DFT results

MoAl (Fd-3m), (110) slab, t$_{film}$ = 6.5 Å; EAM (force field); E$_{surf}$ 1.4 J/m2
RbKNaSb (P-3m1), (10-10) slab, t$_{film}$ = 9.7 Å; r²SCAN+SOC (remark: doubtful: it includes the strain energy of another functional's geometry); E$_{surf}$ 0.4 J/m2
CaPdPtGe$_{2}$ (I-4m2), (100) slab, t$_{film}$ = 4.3 Å; DFT (PBEsol); E$_{surf}$ 1.0 J/m2
Mg$_{3}$MoN$_{4}$ (C2/m), (100) slab, t$_{film}$ = 9.0 Å; hybrid DFT (HSE06); E$_{surf}$ 0.6 J/m2
BaSr3Zn2 (P4mm), (110) surface, 11.1 Å film; DFT (r2SCAN); E$_{surf}$ 0.5 J/m2
La$_{3}$RuIn (P6$_{3}$/mmc), (10-10) slab, t$_{film}$ = 19.5 Å; BLYP (remark: doubtful: it includes the strain energy of another functional's geometry); E$_{surf}$ 0.5 J/m2
AgCu$_{6}$ (Immm), (100) slab, t$_{film}$ = 6.6 Å; LDA (VWN) (remark: doubtful: it includes the strain energy of another functional's geometry); E$_{surf}$ 1.9 J/m2
Sc$_{2}$Hf$_{2}$Co$_{3}$ (R-3m), (0001) slab, t$_{film}$ = 14.0 Å; r²SCAN+rVV10; E$_{surf}$ 1.8 J/m2
ScRuSi (P-62m), (10-10) slab, t$_{film}$ = 11.9 Å; DFT (r2SCAN); E$_{surf}$ 2.3 J/m2
Pb$_{3}$S$_{2}$Te (C2/c), (010) slab, t$_{film}$ = 19.5 Å; LAK (remark: doubtful: it includes the strain energy of another functional's geometry); E$_{surf}$ 0.3 J/m2
CuAu$_{5}$Sn$_{4}$ (I4), (110) slab, t$_{film}$ = 17.8 Å; DFT (r2SCAN); E$_{surf}$ 0.5 J/m2
Zr$_{2}$Ge (I4/mmm), (100) slab, t$_{film}$ = 5.8 Å; PET-OMat-S (machine-learned potential); E$_{surf}$ 1.6 J/m2
Rb$_{2}$AgAuH$_{6}$ (I4/mmm), (100) slab, t$_{film}$ = 5.8 Å; DFT-LDA (remark: doubtful: it includes the strain energy of another functional's geometry); E$_{surf}$ 0.3 J/m2
GeSi$_{6}$C (R3m), (11-20) slab, t$_{film}$ = 3.7 Å; DFT-LDA (remark: doubtful: it includes the strain energy of another functional's geometry); E$_{surf}$ 1.0 J/m2
Au6InSn3 (Cmc21), (110) surface, 13.9 Å film; optB88-vdW (remark: doubtful: it includes the strain energy of another functional's geometry); E$_{surf}$ 0.7 J/m2
Mg$_{3}$AuAg$_{2}$ (P4/mmm), (110) slab, t$_{film}$ = 9.3 Å; DFT-LDA (remark: doubtful: it includes the strain energy of another functional's geometry); E$_{surf}$ 1.2 J/m2
SrSbAsO$_{6}$ (P312), (11-20) slab, t$_{film}$ = 7.7 Å; r²SCAN+rVV10; E$_{surf}$ 1.3 J/m2
ScRhAs (P-62m), (10-10) surface, 5.7 Å film; DFT (PBEsol); E$_{surf}$ 1.8 J/m2
CaCu$_{3}$ (R-3m), (11-20) slab, t$_{film}$ = 8.2 Å; PET-MAD-S 1.6 (machine-learned potential); E$_{surf}$ 1.2 J/m2
TiNi$_{5}$Cu$_{2}$ (I4/mmm), (100) slab, t$_{film}$ = 7.2 Å; r²SCAN+rVV10; E$_{surf}$ 2.7 J/m2
BaSrPtO$_{3}$ (C2/m), (100) slab, t$_{film}$ = 6.5 Å; MACE-MPA-0 (machine-learned potential); E$_{surf}$ 0.5 J/m2
tungsten diboride (R-3m), (11-20) slab, t$_{film}$ = 7.5 Å; hybrid DFT (HSE06) (remark: doubtful: it includes the strain energy of another functional's geometry); E$_{surf}$ 3.3 J/m2
PtAuCuIn (I-4m2), (100) slab, t$_{film}$ = 8.0 Å; r²SCAN+SOC; E$_{surf}$ 1.3 J/m2
Ti$_{2}$Ag$_{5}$ (I4/mmm), (110) slab, t$_{film}$ = 10.2 Å; r²SCAN+rVV10 (remark: doubtful: it includes the strain energy of another functional's geometry); E$_{surf}$ 1.7 J/m2